formula & space group & case & functional & remark & result \\
\hline
isolated zirconium adatom at a B step on Zr(0001) & - & - & transition-state theory on RPBE with PBEsol's prefactor & the same calculation in r2SCAN+rVV10 missed its lab check on barriers; the program warned about an electronic state; the slab's magnetism may be an artefact; only a scale, as the barrier is under 3 kT & per-path rate constant for adatom hopping on the terrace at 25 °C 7e+11 s⁻¹; per-path rate constant for adatom hopping on the terrace at 100 °C 7.9e+11 s⁻¹; per-path rate constant for adatom hopping on the terrace at 250 °C 9e+11 s⁻¹; per-path rate constant for adatom hopping on the terrace at 400 °C 9.7e+11 s⁻¹ \\
Rh(100) with adsorbed PO & - & - & r2SCAN+rVV10//rev-vdW-DF2 & the same calculation in rev-vdW-DF2 missed its lab check & formation energy E$_f$ with respect to gaseous H$_2$O, PH$_3$ and H$_2$ -2.98 eV \\
low-cristobalite SiO$_2$(101) carrying 4.9 single (Q³) SiOH groups per 100 Å² & - & reaction O-Al(iBu)2* + H → O-Al(iBu)* + isobutane (ligand's removal by a hydrogen atom; following O-H* + Al(iBu)3 → O-Al(iBu)2* + isobutane; the grafted Al is bonded to one O and one OH of the surface), A$_{cell}$ = 1.63 nm² & RPBE//r2SCAN+rVV10 & not checked against measurements; no other adsorption site was searched & pre-reaction adsorption energy (negative = energetically favorable) 0.07 eV \\
SiC & P6$_3$mc, No. 186 & Ni_i at the Si core of the vacancy-type Frank partial, 4H, 1/4[0001] Burgers vector, ⟨11-20⟩ line, (0001) fault, lowest core configuration found, one defect per 12.3 Å of dislocation line & dielectric-dependent r2SCAN hybrid on r2SCAN geometries & the same calculation in r2SCAN missed its lab check in Si; the clean core has a lower form, which was corrected for; the core shifts or is rebuilt, so it depends on the defects' spacing & defect–dislocation interaction energy at E$_F$ = E$_g$/2 above the VBM, attraction counted as positive, charge +1 at the core and 0 in bulk 2.41 eV \\
hydroxylated monoclinic HfO$_2$(-111) with 2.3 terminal and 2.3 bridging OH/nm² & - & reaction O-H* + RuCp2 → O-Ru(C5H5)* + CpH (first ligand exchange), in-plane supercell area 1.31 nm² & ωB97M-V//r2SCAN+rVV10 & r2SCAN+rVV10 missed its lab check on barriers; the path ends above the lowest product, and the step's own rise may be far lower; the reference surface relaxed to a lower form & energetic span of the reaction path, desorption included (largest rise from any state to a later one) 3.10 eV \\
single zirconium adatom at an A-type step, with its square microfacet, on Co(0001) & - & - & RPBE & the same calculation in r2SCAN+rVV10 missed its lab check on metal adatoms & atomic adsorption energy at the ascending step edge, relative to the free atom (negative if bound) -6.321 eV \\
alpha-Al2O3 & R-3c & C on Al's site next to Zn on Al's site, charge -1, spin 1/2, about C1 symmetry, nucleus: Al with 6 O at 1.75 to 2.12 Å, 3.09 Å from the atom with the most spin & DD-PBE0 on HSE06 geometries & the sign means little, as η is near 1 & ²⁷Al nuclear quadrupole coupling constant (NQCC) -7.87 MHz \\
substitutional Mn impurity at a lattice site 5.2 Å beneath the (111) surface of Mo & - & - & rev-vdW-DF2 & - & Mn height above the topmost atoms of the clean surface -5.26 Å; Mn offset from the lattice site 0.06 Å; distance from the manganese atom to its nearest molybdenum neighbor 2.58 Å; Bader net atomic charge Q(Mn) -0.03 e; change in the slab's magnetic moment 1.1 μB; max. host atom displacement 0.07 Å \\
gaseous NHF & - & name: fluorohydridonitrogen & binary-encounter-Bethe (BEB) theory on Hartree-Fock orbitals with an ωB97M-V threshold & this method missed its lab check & peak electron-impact total ionization cross section (TICS) 3.01 Å² \\
antiparallel bilayer CdBr$_2$ with AbC AcB stacking & - & site order: bottom to top, uppercase = anion & HSE06-D3(BJ) on r2SCAN+rVV10 geometries & not checked against measurements & out-of-plane potential difference (top minus bottom, in vacuum) -5.8 mV \\
cubic Sc$_2$O$_3$ & Ia-3, No. 206 & Au$_{\mathrm{Sc}}$, at the 24d position, 6 × O at ⟨d⟩ = 2.12 Å & HSE06 hybrid DFT & a charge may not be stable & zero-phonon line for hole capture in charge state -1 3.14 eV; reorganization energy for hole capture by the q = -1 defect 1.32 eV; average vibrational quantum for hole capture by a center of charge -1 63 meV; lower limit of the Huang-Rhys parameter for hole capture at q = -1 20.8; classical nonradiative hole-trapping barrier (defect charge -1 before capture) 0.63 eV; luminescence band maximum for radiative capture of a hole by the defect with charge -1 1.82 eV \\
reaction HI* → H* + I* on Ru(0001) precovered with 2.5 acac per nm² & - & 1.59 nm² cell, acac: acetylacetonate & rev-vdW-DF2 & the layer rearranges into a higher form than its reference, and a lower one may exist; a lower path, on which other bonds change too, may exist; the saddle is mainly another motion than the bond's breaking & I-H separation at the saddle point for the dissociating bond 1.76 Å; magnitude of the TS imaginary frequency with the slab atoms held fixed 600 1/cm; transition-state net Bader charge of the adsorbate 0.00 e; ZPVE correction to the forward barrier height -0.06 eV \\